First-principles data

With SevenNet-l3i5+D3(BJ) (machine-learned potential), we obtain for C<sub>4</sub>H<sub>12</sub>Br<sub>6</sub>O<sub>4</sub>Ta<sub>2</sub> [P-1] (-4.5% biaxial strain in the (001) plane) (remark: doubtful: it relaxed to a cell whose proportions differ from the given one's by over 8%) an E(ε) − E(0) of 6.611 meV per atom and a mean biaxial stress (tension positive) of -1.793 GPa.

With DFT (r2SCAN), we obtain for Ga<sub>5</sub>Al<sub>2</sub>P<sub>3</sub>Sb<sub>4</sub> [R3m] (+2% biaxial strain in the (0001) plane) an E(ε) − E(0) of 8.425 meV per atom and a mean biaxial stress (tension positive) of 2.678 GPa.

With AM05, we obtain for AuSbO<sub>2</sub> [R-3m] (-3% biaxial strain in the (0001) plane) an E(ε) − E(0) of 8.535 meV per atom and a mean biaxial stress (tension positive) of -2.562 GPa.

With SevenNet-l3i5+D3(BJ) (machine-learned potential), we obtain for TiSn<sub>3</sub>S<sub>8</sub> [P3m1] (-1% uniaxial strain along [1-100]) an E(ε) − E(0) of 0.742 meV per atom and a uniaxial stress (tension positive) of -1.099 GPa.

With PET-MAD-S 1.6+D3(BJ) (machine-learned potential), we obtain for Li7TaO6 [R3] (+3% shear strain between [11-20] and [1-100]) an E(ε) − E(0) of 1.452 meV per atom and a shear stress τ of 1.713 GPa.

Calculations on CrNbCN [P4/mmm] (+2.4% biaxial strain in the (001) plane) with SevenNet-l3i5 (machine-learned potential) yield an E(ε) − E(0) of 22.82 meV per atom and a mean biaxial stress (tension positive) of 14.28 GPa.

Calculations on Zr2TaS5Te [Cm] (-0.5% biaxial strain in the (001) plane) with rVV10 yield an E(ε) − E(0) of 0.463 meV per atom and a mean biaxial stress (tension positive) of -0.645 GPa.

Calculations on anti-CdI2-type dititanium oxide [P-3m1] (-1% uniaxial strain along [1-100]) with CHGNet 0.3.0 (machine-learned potential) yield an E(ε) − E(0) of 0.257 meV per atom and a uniaxial stress (tension positive) of -0.616 GPa.